[PET-OMAD-S (machine-learned potential)] NbIr3 [Pm-3m], under uniaxial strain of +3% in the [111] direction: ΔE vs. the undeformed cell = 21.73 meV atom⁻¹, uniaxial stress (+ tensile, − compressive) = 15.45 GPa
[hybrid DFT (HSE06)] Al4Sn2TeS [I-4]: formation energy per atom = -0.25 eV per atom
[DFT (r2SCAN)] GaAlS2Se [Cm], biaxial ε_∥ = +0.5%, (100) plane (remark: without LO-TO splitting): top zone-centre optical mode = 497 1/cm
[DFT (LDA)] ordered In0.25Al0.75Te [P63mc]: directional harmonic mean hole mass ⟨1/m_h*⟩⁻¹ = 0.286 mₑ
[HSE06+BSE] Be6S5O [P31m], +1.6% biaxial strain in the (0001) plane, other dimensions held: n_BSE(589 nm) = 2.417
[MACE-MPA-0 (machine-learned potential)] ScSnIO6 [P312]: lowest zone-centre optic mode frequency (negative when imaginary) = 67.79 1/cm
[PET-OMat-S (machine-learned potential)] Ni3Pd [Fmmm]: volume per atom = 12.0 A^3/atom
[DFT (LDA)] Co3Al2B2 [Cmmm] (remark: doubtful: it includes the strain energy of another functional's geometry): formation energy per atom = -0.50 eV per atom
[hybrid DFT (HSE06)] Mo2AuC [R-3m], on the lattice of Nb2AuC: density of states within about 0.2 eV of the Fermi energy = 0.541 states/eV per atom, mean magnitude of the group velocity on the Fermi surface = 4.588 10⁵ m/s
[revTPSS] ordered IrGa0.5Al0.5 [P4/mmm]: formation energy per atom = -0.71 eV per atom
[DFT (PBEsol)] Ca6Ni2PdIn3 [Cmmm]: incompressibility = 47 GPa
[PET-OMAD-S (machine-learned potential)] In4Ga3Sb3As4 [R3m]: Hill shear modulus = 23.09 GPa, modulus of elasticity (Hill average) = 59.87 GPa, single-crystal elastic constant C11 = 81.03 GPa, single-crystal elastic constant C12 = 32.05 GPa, single-crystal elastic constant C13 = 30.14 GPa, single-crystal elastic constant C33 = 95.70 GPa